crystal	symmetry	case	theory	remark	result
Sc4TiN5	I4/m	-	r2SCAN	-	shear modulus 179 GPa; E 426 GPa
(110) tetragonal Ag₂HgGeSe₄ surface	I-4	-	r²SCAN+rVV10	perhaps lowered by a distortion	surface energy σ 0.41 J m⁻²
BeZnSi2As4	I-4	(110) surface	HSE06, as a correction to r²SCAN	-	ionization potential from the HSE06 hybrid functional 5.52 eV; depth of the HSE06 conduction band minimum below the vacuum level 3.76 eV
orthorhombic YGe₂	Cmmm	Au at infinite dilution	r2SCAN	-	ΔH_sol(Au) -1.25 eV; heat of solution of gold at its solubility limit -0.56 eV; Au-induced volume change per dopant atom -1.3 Å3